First-principles data

crystal	symmetry	method	result
K2P2S6	Immm	r²SCAN+rVV10	cell volume per atom 25 Å³ per atom
rock salt PaAs	-	r²SCAN	N(E_F) including spin-orbit coupling 0.93 per eV per atom